Calculations on monoclinic La3AsS3 (space group P21/m) (uniaxial strain ∥ [001]: -0.8%) with DFT (r2SCAN) yield a calculated lowest direct band-gap energy E_dir of 0.589 eV.

With DFT (r2SCAN), we obtain for MgBeCd4Se6 (space group P3m1) (on the lattice of MgBeZn4Se6) a calculated E_gap of 1.7 eV.

With DFT (r2SCAN), we obtain for trigonal KAgRuCl6 (space group P312) a magnetization M of 0.2 μB/atom.

Calculations on monoclinic ordered Pd3Te0.5Se3.5 (space group Cm) with HSEsol yield a calculated E_gap of 0.0 eV.